r2SCAN meta-GGA gives ZrCo₃ [R3̄m] a volume of 13 Å³ per atom.